[r2SCAN meta-GGA] Hf3Zr3GaSb2 (space group #189), (10-10) facet, 19.5 Å thick film: E_surf = 1.76 J/m²
[HSE12s] Zr3W3N4 (space group #5), (100) facet, 15.7 Å thick film (remark: doubtful: it includes the strain energy of another functional's geometry): E_surf = 2.11 J/m²
[HSE12s] LaFe2Si (space group R3m), (11-20) surface, 3.9 Å film (remark: doubtful: it includes the strain energy of another functional's geometry): E_surf = 1.17 J/m²
[MACE-MPA-0+D3(BJ) (machine-learned potential)] pyrite-type GeN2, (001) facet, 4.7 Å thick film: E_surf = 1.12 J/m²
[PET-OMat-S (machine-learned potential)] Pd5Zn6 (space group #12), (110) facet, 10.5 Å thick film: E_surf = 1.08 J/m²
[r²SCAN+SOC] AgSn4Se5 (space group #87), (110) facet, 13.0 Å thick film (remark: doubtful: it includes the strain energy of another functional's geometry): E_surf = 0.26 J/m²
[SevenNet-0 (machine-learned potential)] Co2Ag3Cu (space group #156), (11-20) facet, 6.7 Å thick film: E_surf = 1.07 J/m²
[PET-OMat-S (machine-learned potential)] NiAuIn2 (space group P-3m1), (11-20) surface, 4.2 Å film: E_surf = 0.75 J/m²
[r2SCAN meta-GGA] SrZn3 (space group #166), (11-20) facet, 4.3 Å thick film: E_surf = 0.84 J/m²
[PET-OMat-S (machine-learned potential)] PtAu3 (space group P4/mmm), (110) surface, 6.1 Å film: E_surf = 1.13 J/m²
[HISS] Ti3FeRh2 (space group #123), (110) facet, 4.1 Å thick film (remark: doubtful: it includes the strain energy of another functional's geometry): E_surf = 2.47 J/m²
[SOGGA] Nb5Mo (space group #123), (110) facet, 9.2 Å thick film (remark: doubtful: it includes the strain energy of another functional's geometry): E_surf = 2.59 J/m²